Simulation summary

At the optB88-vdW level, tetragonal NaSb (P4/mmm) shows a lowest optical phonon at the zone centre (negative if imaginary) of 112.9 cm⁻¹.
At the DFT-PBEsol level, hexagonal ordered Ta0.5Nb0.5Co2 (P-6m2) shows a lattice constant a of 4.696 Å, a lattice constant c of 7.655 Å, a density of 11.58 g/cm³ and a mean distance to the nearest neighbour of 2.471 Å.
According to DFT-HSE06, TiSn2SiO8 (P-1) (on the lattice of TiSn2GeO8) has a calculated smallest direct gap of 3.581 eV.
According to MACE-MPA-0 (machine-learned potential), berlinite-type boron phosphate (+1% biaxial strain in the (0001) plane) has an energy relative to the unstrained cell of 1.004 meV/atom and a mean in-plane stress, positive in tension of 1.575 GPa.